GaIn₆Mg₅(001) (No. 71), 6.7 Å thick film
functional: HSE
N(E) within ~0.2 eV of EF: 0.540 states/eV per atom

Mg2HgSe3 (Cc)
functional: HSE
formation energy from the elements: -1.04 eV atom⁻¹

Ge₄Hf₄MoTa₃ (No. 6)
functional: BEEF-vdW
volume per atom: 18.1 Å^3/atom

Cu₅NiPt₄, (100)-oriented film, roughly 13 angstroms thick, using the ordered phase's crystallographic axes, outermost copper atoms replaced by ruthenium
functional: r²SCAN
calculated band-gap energy: 0.00 eV

Ba₃O₇Ru₂ (No. 139), V_Ba⁰ (12-fold site), 24-atom supercell, elemental reference states
functional: PET-OMat-S (machine-learned potential)
defect formation energy: 5.38 eV

SrAl2Te4 (I422), (100) surface, 8.2 Å film
functional: GGA-PBEsol
calculated direct band gap: 2.042 eV

AlHf₂Pt₂Sb (No. 122)
functional: PET-OMat-S (machine-learned potential)
formation energy from the elements: -1.00 eV atom⁻¹

orthorhombic magnesium silicon nitride, Lu_Mg, 1-in-8 replacement
functional: GGA-PBEsol
calculated largest spacing between adjacent energy levels near the Fermi level: 3.785 eV
calculated energy gap between occupied and unoccupied states: 0.000 eV
expt.: undoped MgSiN2 (Pna21): band gap = 5.6 eV (X-ray emission and absorption)